Simulation summary

Formula & Symmetry & Method & Magnetization M [μB/atom] \\
\hline
La$_2$RhAu & P2$_1$/m, #11 & r2SCAN meta-GGA & 0.0 \\